Calculated properties

La2RuCo3 in P63/mmc
functional: PBEsol
cell volume per atom: 16.0 Å3/atom

SnHgCa2 in Fm-3m, cadmium dopant on a mercury site (Cd_Hg), sublattice concentration 1/8
functional: Hartree-Fock
theoretical largest energy gap near the Fermi level: 3.213 eV
theoretical highest occupied to lowest unoccupied eigenvalue gap: 3.213 eV

InAl4AsSb4 in R3m, (11-20) surface, 8.7 Å film
functional: r²SCAN
CBM depth below vacuum: 4.01 eV

MgZn3Se2S2 in Cmm2
functional: B1WC
cell volume per atom: 21.5 Å3/atom

VZn2AcN4 (100) surface in I-42m, 5.3-Å-thick slab
functional: HSE06
theoretical bandgap energy: 1.35 eV

Sc8Ta in I4/mmm, (001) surface, 9.0 Å film
functional: r²SCAN
specific surface energy: 1.23 J m-2

MoTi2V2C5 in R3m, neutral vacancy on the carbon sublattice (v_C) (site 2 of 5), 40-atom cell, chemical potentials of the pure elements
functional: r²SCAN
formation enthalpy: 0.13 eV

HfPdGa in P-62c, In substituting for Pd (10-fold site), 1 in 12
functional: MGGAC
mean density of states in a window of roughly ±0.4 eV centred on EF: 0.374 states/eV per atom

Pd3CrTi4 (110) surface in P4/mmm, 4.1-Å-thick slab
functional: PBEsol
mean density of states in a window of roughly ±0.2 eV centred on EF: 1.489 states/eV per atom
spin polarization around the Fermi energy: 10.70 %
highest spin moment of any atom: 0.517 Bohr magnetons

LaYRu2Zn in Imm2, neutral Ru-on-La antisite, 30-atom cell, from the pure elements
functional: r2SCAN+SOC
remark: doubtful: it includes the strain energy of another functional's geometry
formation enthalpy: 2.63 eV

Mo2NbTa in Cmm2
functional: MACE-MPA-0 (machine-learned potential)
formation energy per atom: -0.07 eV per atom

lanthanum disilicate (110) surface in C2/m, 17.0-Å-thick slab
functional: PBEsol
specific surface energy: 0.83 J m-2

HfFe4Al in F-43m, Zr substituting for Hf, 1 in 4
functional: PBEsol+DMFT
largest long-lived d-shell local moment in the paramagnetic state: 1.101 Bohr magnetons
max. instantaneous d moment: 2.053 Bohr magnetons

TeSe (001) surface in P212121, 5.6-Å-thick slab
functional: HSE12s
theoretical bandgap energy: 1.54 eV
measured: bulk Se0.5Te0.5 (alloy, P3121): optical gap = 0.75 eV (approximate, nominal composition, optical absorption)

PbSe3 in Pnma, neutral vacancy on the lead sublattice (V_Pb), 32-site supercell, μ_Pb at the Pb-rich limit
functional: PET-OMAD-S (machine-learned potential)
formation enthalpy: 1.58 eV

Zn3Mo (0001) surface in P63/mmc, 11.1-Å-thick slab
functional: SG4
theoretical bandgap energy: 0.00 eV

orthorhombic zinc silicon nitride in Pna21, gold dopant on a silicon site (Au_Si), sublattice concentration 1/8
functional: M05
remark: doubtful
theoretical largest energy gap near the Fermi level: 2.381 eV

PtAu2Zn in I-4m2, neutral Pt-on-Au antisite (site 2 of 2), 32-atom cell, from the pure elements
functional: r2SCAN+SOC
remark: doubtful: it includes the strain energy of another functional's geometry
formation enthalpy: -0.04 eV

La3Pt4Zn2Cd2 in Imm2
functional: r²SCAN
density: 10.72 g/cm^3
mean distance to the closest neighbouring atom: 2.767 Å
lattice parameter along the a axis: 4.139 Å
cell length b: 14.70 Å
unit-cell edge length c: 7.904 Å
average nearest-neighbor distance around Zn (CN = 10): 3.011 Å

Pt2YSi (100) surface in Pnma, 10.9-Å-thick slab
functional: PBEsol
electron work function: 4.87 eV

Al4Pt3IrY2 in P-4m2, lanthanum dopant on an yttrium site (La_Y), sublattice concentration 1/8
functional: r2SCAN+D3(BJ)
mean density of states in a window of roughly ±0.4 eV centred on EF: 0.511 states/eV per atom

BaLi2GeO4 (100) surface in I-42m, 10.8-Å-thick slab
functional: SevenNet-0 (machine-learned potential)
specific surface energy: 0.75 J m-2

perovskite CrInO3 (100) surface, 10.7-Å-thick slab
functional: HSE06
remark: not the ground state
CBM depth below vacuum: 4.10 eV

Cd2Al10Ag3Au9Sr6 in P2, dopants on mutually distant sites
functional: HISS
remark: doubtful: it includes the strain energy of another functional's geometry
E(pair) − E(isolated defects): 0.028 eV